DFT results

Q: What does r2SCAN give for half-Heusler MnNiAs?
A: The interband ε<sub>2</sub> at 0.5 eV is 31, the interband ε<sub>2</sub> at 0.75 eV is 15, the interband ε<sub>2</sub> at 1 eV is 5.5, the interband ε<sub>2</sub> at 1.25 eV is 3.4, the interband ε<sub>2</sub> at 1.5 eV is 5.5 and the interband ε<sub>2</sub> at 2 eV is 11.

Task: estimate the r2SCAN result for ErCd<sub>2</sub> (space group P6/mmm).
Answer: interband ε<sub>2</sub> at 0.5 eV 18, interband ε<sub>2</sub> at 0.75 eV 15, interband ε<sub>2</sub> at 1 eV 18, interband ε<sub>2</sub> at 1.25 eV 20, interband ε<sub>2</sub> at 1.5 eV 20 and interband ε<sub>2</sub> at 2 eV 11

Task: estimate the r2SCAN result for Zr<sub>2</sub>SnP (space group R3m).
Answer: interband ε<sub>2</sub> at 3 eV 14 and interband ε<sub>2</sub> at 5 eV 9.9

Task: estimate the r2SCAN result for Hf<sub>3</sub>Zn<sub>4</sub>Al<sub>2</sub> (space group C2/m).
Answer: interband ε<sub>2</sub> at 0.5 eV 23, interband ε<sub>2</sub> at 0.75 eV 23, interband ε<sub>2</sub> at 1 eV 25, interband ε<sub>2</sub> at 1.25 eV 25, interband ε<sub>2</sub> at 1.5 eV 21 and interband ε<sub>2</sub> at 2 eV 18